potassium nitrate-IV / r²SCAN / effective mass of holes in the b direction 3.9 m_0 / effective mass of holes in the c direction 18 m_0 / mh* along a 21 m_0
Bi2MgO6 (P42/mnm) / r²SCAN / hole effective mass mh* in the (001) plane 1.6 m_0 / effective mass of holes in the c direction 2.1 m_0
KFe2I8 (C2/m) / r2SCAN+U+rVV10 / effective mass of holes in the b direction 2.4 m_0 / effective mass of holes at an angle of 30° to [101] 4.2 m_0 / effective mass of holes at an angle of 5° to [10−1] 13 m_0
CuCrHfS4 (Imma) / r²SCAN / mh* along a 0.72 m_0 / effective mass of holes in the b direction 0.89 m_0 / effective mass of holes in the c direction 0.91 m_0